DFT results

Formula & Space group & Theory & Electron λ$_{mfp}$ (300 K, r2SCAN) [nm] \\
\hline
YbGa3 & P63/mmc & phonons alone in r2SCAN, at 300 K & 5.4 \\
CaMgCu2Ge2 & P4/nmm & phonons alone in r2SCAN, at 300 K & 7.0 \\